First-principles data

| Compound | Case | Theory | Remark | Substitution energy [eV] |
|---|---|---|---|---|
| TlSe-type In0.5Ga0.5Te | Re substituting for Ga (Re_Ga), substituted fraction x = 1/8 | BEEF-vdW | doubtful: it includes the strain energy of another functional's geometry | 3.31 |